The (001) surface of Ge (P43212) (7.0 Å film, hydrogen-capped) was studied in DFT-PBEsol, where its distance between the slab's top and bottom atomic planes, not counting H equals 5.522 Å and its shortest distance between non-H atoms equals 2.420 Å. A (010) slab of orthorhombic NiPtSi2 (No. 31) (16.2 Å film) was studied in DFT-PBE, where its work function equals 4.87 eV. A (11-20) slab of rhombohedral Cd2S5Zn3 (No. 160) (7.9 Å film) was studied in rev-vdW-DF2 (remark: doubtful: it includes the strain energy of another functional's geometry), where its surface energy σ equals 0.48 J/m2. Within DFT-PBEsol, fcc zirconium is found to have a DOS near EF (about ±0.4 eV) of 1.405 states/eV per atom. Within r2SCAN+rVV10, Hf-site Zr (Zr(Hf)) (site 1 of 2) in monoclinic Hf2IrSi4Ti (No. 6) (25% Zr) is found to have a DOS near EF (about ±0.4 eV) of 0.436 states/eV per atom. A neutral vacancy on the O sublattice (V(O)) (next to 1 Ti) in tetragonal PZT 50/50 (Pb2ZrTiO6) (No. 99) (30-atom cell, from the pure elements) was studied in DFT-PBE, where its defect formation energy equals 4.66 eV. Within DFT-PBE, Cd substituting for Ru in Bi2RuFeO6 (R3) (1 in 4) (remark: not the ground state; doubtful) is found to have an energy of substitution of -1.31 eV. rhombohedral Ga3O6Sc (No. 146) was studied in SevenNet-l3i5 (machine-learned potential), where its enthalpy of formation equals -2.22 eV/atom.